Calculations on an isolated system of one neutral germanium atom and one neutral krypton atom (lowest-energy state found, with respect to the isolated atoms) with scalar-relativistic r2SCAN (remark: not checked against measurements) yield an interaction energy (0.6 Å apart) of 1051.7 eV, an interaction energy (0.7 Å apart) of 584.4 eV, an interaction energy (0.8 Å apart) of 341.9 eV, an interaction energy (0.9 Å apart) of 212.5 eV, an interaction energy (1 Å apart) of 138.3 eV and an interaction energy (1.1 Å apart) of 92.49 eV.

With r2SCAN, we obtain for a vacancy of O next to a vacancy of O in HfZrO4 (space group Pc) (an ordered alloy, in its lowest form at each charge) (remark: its two charges lie on unlike sites or axes; not checked against measurements) a transition level above valence band (+1/0) of 3.15 eV, a pressure coefficient of the transition level's height above the valence band (+1/0) of -6 meV/GPa and a pressure coefficient of the transition level's depth below the conduction band (+1/0) of 19 meV/GPa.